First-principles data

derived from displacements and Berry phases for the dielectric response (r2SCAN) gives rhombohedral Gd3O6Y (R-3) a mean polar phonon frequency of 293 cm⁻¹.
derived from displacements and Berry phases for the dielectric response (r2SCAN+U) predicts that langasite-type Ba3Fe3O14SbSi2 has a mean polar phonon frequency of 108 cm⁻¹.